Task: estimate the r²SCAN result for K2TeO4 (Fddd).
Answer: d$_{NN}$(Te–O) 1.82 Å and d$_{NN}$(K–O) 2.67 Å

Task: estimate the r²SCAN result for KRaBiO$_{4}$ (I4mm, No. 107).
Answer: d$_{NN}$(Bi–O) 2.02 Å, d$_{NN}$(Ra–O) 2.64 Å and d$_{NN}$(K–O) 2.80 Å

Task: estimate the r²SCAN result for ScRhAu$_{4}$ (C2/m, No. 12).
Answer: shortest Au–Au bond length 2.80 Å and d$_{NN}$(Sc–Rh) 2.80 Å

Task: estimate the r²SCAN+rVV10 result for NaHg2InS4 (I-42m).
Answer: d$_{NN}$(In–S) 2.46 Å, d$_{NN}$(Hg–S) 2.57 Å and d$_{NN}$(Na–S) 2.68 Å

Q: What does r²SCAN give for Ce3Pt5Si (Imma)?
A: The d$_{NN}$(Pt–Si) is 2.46 Å and the d$_{NN}$(Ce–Pt) is 2.92 Å.

Task: estimate the r²SCAN+rVV10 result for La$_{4}$SnAs$_{2}$S (P2/m, No. 10).
Answer: d$_{NN}$(La–As) 3.04 Å, d$_{NN}$(La–S) 3.10 Å and d$_{NN}$(La–Sn) 3.16 Å

Q: What does r²SCAN+U give for RbBiCu$_{2}$F$_{8}$ (I422, No. 97)?
A: The d$_{NN}$(Cu–F) is 1.89 Å, the d$_{NN}$(Bi–F) is 2.36 Å and the d$_{NN}$(Rb–F) is 2.76 Å.

Task: estimate the r²SCAN result for Ba$_{2}$Zn$_{4}$Sn$_{3}$Bi (P$\bar{4}$m2, No. 115).
Answer: d$_{NN}$(Zn–Sn) 2.65 Å, d$_{NN}$(Zn–Bi) 2.87 Å and d$_{NN}$(Ba–Zn) 3.60 Å